Calculated properties

compound, space group, system, method, remark, change in the rigid work of separation per Zn atom (from the pure crystal's) [eV], "peak traction (in rigid separation, estimated at r2SCAN's peak opening) [GPa]", "relative change in the peak traction (from the pure crystal's, estimated at r2SCAN's peak opening) [%]"
elemental rhodium, "Fm-3m, No. 225", "brittle cleavage along a (111) sheet of Zn solutes occupying Rh lattice sites, Zn coverage 4.0 atoms nm⁻² or 1 per 4 primitive 1×1 cells, no net cell charge, cleavage through a 2.19 Å interlayer gap", PBEsol on rescaled r2SCAN geometries, not checked against measurements; may be of another magnetic state, -0.42, 35.2, -6.9